Computed values

We ran PBEsol on HSE06 geometries on vanadium (V, which isn't a vacancy) on In's site in bixbyite In2O3 in Ia-3 (charge +1, spin 1/2, on the In site with 6 O at a mean 2.19 Å, about C2 symmetry, nucleus: In with 6 O at 2.11 to 2.38 Å, 3.39 Å from the atom with the most spin, mean of 2 alike) and found that its indium-115 quadrupole coupling constant eQV_zz/h is -105 MHz and its Voronoi atomic spin population ρ is 0.002 electrons.